DFT results

With PBEsol, we obtain for Ti3NbSi2Ge2 in Pmmm (at 4 GPa) a DOS near E_F (about ±0.2 eV) of 0.605 states/eV per atom.
With GW (G0W0@PBE), we obtain for Ga2Al2PAs3 in P-4m2 (+1% biaxial strain in the (001) plane, other dimensions held) a theoretical lowest direct bandgap of 1.822 eV.